DFT results

Calculations on Ba2Ca3Ge (space group R-3m) with r2SCAN yield a volume of 40.4 Å³ per atom.
Calculations on YV2Ge2 (space group I4/mmm) with SevenNet-0 (machine-learned potential) yield a formation energy of -0.58 eV per atom.
Calculations on CuBaAs2 (space group Cmcm, no. 63) ((001) in-plane biaxial strain of -1.5%) with PET-MAD-S 1.6 (machine-learned potential) yield an energy relative to the unstrained cell of 3.793 meV/atom and a mean in-plane stress, positive in tension of -1.839 GPa.
Calculations on InSb3N2As2 (space group P3m1) with HSE06 yield a mean electron effective mass of 0.55 electron masses.
Calculations on SnAuLa (space group P63/mmc, no. 194) with r2SCAN yield a volume of 26.9 Å³ per atom.
Calculations on ZnCdSeTe (space group Pmm2, no. 25) with Stillinger-Weber (force field) yield a volume of 28.0 Å³ per atom.
Calculations on GaZnRbBr6 (space group P312, no. 149) with vdW-DF3-opt2 yield a volume of 32.3 Å³ per atom.
With OFR2, we obtain for Ga3AlP2Bi2 (space group P3m1, no. 156) a formation energy of -0.13 eV per atom.
With HSE06, we obtain for LaGeAl3 (space group I4mm, no. 107) a calculated band gap of 0.00 eV.
With HLE16, we obtain for Na3HF2 (space group Immm, no. 71) a mean electron effective mass of 0.83 electron masses.
Calculations on MgRhAl (space group P-62m) with BLYP yield a volume of 17.0 Å³ per atom.
Calculations on InAgSiS4 (space group I-4, no. 82) with PET-OMat-S (machine-learned potential) yield an elastic constant C44 of 25.29 GPa, a Poisson's ratio (Hill average) of 0.243, a longitudinal speed of sound in a polycrystal of 3.860 km/s, a transverse speed of sound in a polycrystal of 2.248 km/s and an elastic Debye temperature of 259.6 K.
Calculations on Al3PAs2 (space group I-4m2) (at 1 GPa) with HSEsol yield a calculated smallest direct gap of 2.432 eV.
Calculations on Sb2Se2Te (space group R3m, no. 160) (uniaxially strained by -1% along [0001]) with r2SCAN+D3(BJ) yield a calculated band gap of 0.48 eV.
With HSE06, we obtain for Au2ZrLaGe2 (space group P-3m1, no. 164) a bulk modulus of 105 GPa.
Calculations on Pt4VTa3 (space group I4/mmm, no. 139) with PET-OMAD-S (machine-learned potential) yield a transverse speed of sound in a polycrystal of 2.735 km/s and an elastic Debye temperature of 365.1 K.
With LDA, we obtain for NiPdIn2 (space group P4/mmm, no. 123) (applied [001]–[100] shear of +6.75%) (remark: without LO-TO splitting) a highest zone-center phonon frequency of 221 cm⁻¹.
Calculations on Ga3Co4Mn (space group R-3m, no. 166) ((0001) in-plane biaxial strain of -1.2%) with r2SCAN yield a density of states within about 0.2 eV of the Fermi level of 0.527 states/eV per atom, a spin polarisation near the Fermi level of 30.29 %, a largest spin moment on one atom of 3.316 μB, an energy relative to the unstrained cell of 4.271 meV/atom and a mean in-plane stress, positive in tension of -4.973 GPa.
Calculations on AlB2N3 (space group P63mc, no. 186) with r2SCAN (remark: without LO-TO splitting) yield a highest zone-center phonon frequency of 1257 cm⁻¹.
Calculations on Ba2ZnAsP (space group Ima2) with MS1 yield a calculated band gap of 1.00 eV.
With PBEsol+DMFT, we obtain for VZrTaN3 (space group P3, no. 143) a largest lasting moment of a d shell in the paramagnet of 0.203 μB, a largest instantaneous moment of a d shell of 1.737 μB and a mass enhancement of the quasiparticles of 1.162.
With HSE06, we obtain for SnSi5C2 (space group Amm2, no. 38) a formation energy of 0.43 eV per atom.
Calculations on 2H-Ag (applied [0001]–[11-20] shear of +2.25%) with HSE12s (remark: without LO-TO splitting) yield a highest zone-center phonon frequency of 158 cm⁻¹.
Calculations on InAlN2 (space group P3m1) (+0.5% uniaxial strain along [0001]) with vdW-DF-cx yield a hole mass (harmonic mean over directions) of 0.412 m_e.
Calculations on WMo5Nb4Ta2 (space group I4/mmm, no. 139) with r2SCAN+SOC yield a density of states within about 0.4 eV of the Fermi level of 0.714 states/eV per atom and an energy of mixing from TaNb2Mo3 and TaNb2W3 in the P4/mmm structure of -0.661 meV/atom.
Calculations on wurtzite GaN ((10-10) in-plane biaxial strain of +2%) with GFN1-xTB (tight binding) yield an energy relative to the unstrained cell of 6.235 meV/atom and a mean in-plane stress, positive in tension of 3.746 GPa.
Calculations on Ga3AlCa6As8 (space group P1, no. 1) with LDA yield a formation energy of -0.93 eV per atom.
Calculations on Sc3As2S (space group Immm, no. 71) (at p = 10 GPa) with r2SCAN yield a volume of 17.9 Å³ per atom.
Calculations on SrSiN2 (space group I-42d, no. 122) with AFQMC yield a cohesive energy of 5.351 eV/atom.
With PBEsol, we obtain for LiCdPTe4 (space group I-4) (-2.4% uniaxial strain along [110]) a calculated band gap of 0.44 eV.
With PBEsol, we obtain for AlRuMo2 (space group P4mm, no. 99) a formation energy of -0.13 eV per atom.
With r2SCAN, we obtain for GaAuScLi (space group F-43m, no. 216) a density of 8.149 g/cm³, a mean distance to the nearest neighbour of 2.763 Å, a lattice constant a of 6.380 Å and a mean distance from the Ga site to its 8 nearest neighbours of 2.763 Å.